Computed values

Compound, Space group, System, Method, Remark, Result, experiment
α-silicon nitride, -, "neutral silicon antisite on the nitrogen site (SiN) (site 4 of 4), cell size N_atoms = 28", GGA-PBEsol, -, net magnetic moment of the simulation cell (spin only) 1 μ_B; maximum atom-resolved spin moment 0.255 μ_B, -
TaLi2SbO6, R-3, -, MACE-MPA-0 (machine-learned potential), -, polycrystalline shear modulus in the Voigt-Reuss-Hill approximation 95.68 GPa; VRH Young's modulus 232.6 GPa; elastic stiffness constant C11 255.3 GPa; elastic stiffness constant C12 56.55 GPa; elastic stiffness constant C13 89.39 GPa; elastic stiffness constant C33 247.3 GPa, -
ordered Mg0.75Cd0.25F2, P2/m, "neutral fluorine vacancy (VF) (site 3 of 4), pure-element reservoirs, 24-atom supercell", GGA-PBEsol, doubtful, E_form 4.79 eV, -
cassiterite (tin dioxide), -, -, PW91, -, theoretical band gap Eg 1.00 eV, "band gap 3.7 eV (rutile, 0 K)"
ordered Hf0.5Zr0.5Se2, I-4m2, -, HSE, "doubtful: the step to a band edge, which was taken from another method's bands, may not hold here", theoretical Eg^dir 0.666 eV, -
Sn2CdBeP4, I-4, -, PBE+D3(BJ), doubtful, me* 0.09 mₑ, -
Zn2CdS2Se, I-4m2, "neutral copper at an interstitial site (Cu_i), cell size N_atoms = 30", r²SCAN, -, theoretical largest spacing between adjacent energy levels near the Fermi level 1.523 eV; theoretical energy gap between occupied and unoccupied states 0.000 eV, -
FeCrSb2, P-3m1, -, PET-OMat-S (machine-learned potential), without LO-TO splitting, maximum zone-center phonon frequency (no LO-TO splitting) 226 cm-1, -
W, Im-3m, "(111) surface, 7.3 Å film", GGA-PBEsol, -, surface energy 4.06 J m⁻², W (Im-3m): mean surface energy 2.8 J/m² (solid-vapor surface)
(0 1 0) Bi2Ca surface, Cmcm, 8.4 Å thin film, GGA-PBEsol, -, work function φ 3.34 eV, -
Si2CGe, Cm, -, GGA-PBE, -, lattice parameter along the a axis 11.51 Å; b lattice parameter 3.443 Å; c-axis lattice parameter 6.249 Å; volumetric mass density 3.828 g/cm3; average distance from each atom to its closest neighbor 2.042 Å; β (conventional cell) 99.53 °, -
TiCdCl6, -, free-standing 2D crystal, HSE03, -, electron affinity (EA) 5.42 eV, -
SnZnHgSeS3, P1, -, HSE, doubtful: it includes the strain energy of another functional's geometry, mixing energy relative to HgZnSnS4 and HgZnSnSe4 in the I-4 structure 0.877 meV/atom, -
Ge3Hf3N8, P-6, "bismuth replacing germanium (BiGe), substitution level 1/6", GGA-PBE, -, "lattice parameter along the a axis 8.606 Å; c-axis lattice parameter 3.369 Å; doped-site bond distance d_avg, averaged over the 4 nearest neighbours 2.202 Å; volumetric strain based on volume per atom 4.127 %", -
cobalt(II) iodide (CoI2), P-3m1, "free-standing 2D crystal, 4L", DFT-LDA, -, density of states within about 0.2 eV of the Fermi energy 0.891 states/eV per atom; spin polarisation of the electronic states near the Fermi level 88.30 %; maximum atom-resolved spin moment 0.844 μ_B, -
ordered Ge0.5Si0.5O2, C222_1, "indium replacing germanium (InGe), substitution level 1/4", r²SCAN, doubtful: it includes the strain energy of another functional's geometry, ΔE_sub 3.54 eV, -
(0 0 1) BeAu surface, P2_13, 9.3 Å thin film, GGA-PBEsol, -, surface energy 1.35 J m⁻², -
AlCo2Ti, P4/mmm, -, PET-OMat-S (machine-learned potential), -, atomic volume 12.5 A^3/atom, -
Mo4V, Fmmm, -, GGA-PBE, -, atomic volume 15.3 A^3/atom, -
(0 1 0) CrVAs2 surface, Pmc2_1, 12.3 Å thin film, r²SCAN, doubtful: it includes the strain energy of another functional's geometry, surface energy 2.33 J m⁻², -
Al2ScGaO6, R3, -, GGA-PBE, -, theoretical largest spacing between adjacent energy levels near the Fermi level 4.451 eV; theoretical energy gap between occupied and unoccupied states 4.451 eV, -
PdPt3Si4, Pm, "gallium replacing silicon (GaSi) (site 3 of 4), substitution level 1/16", r²SCAN, -, density of states within about 0.4 eV of the Fermi energy 0.235 states/eV per atom, -
(1 0 0) ordered Hf0.5Ti0.5Ge0.5Si1.5 surface, C2, 8.6 Å thin film, PET-OMat-S (machine-learned potential), -, surface energy 1.47 J m⁻², -
(1 1 1) CdH2 surface, Fm-3m, 8.8 Å thin film, r²SCAN, doubtful, work function φ 4.46 eV, -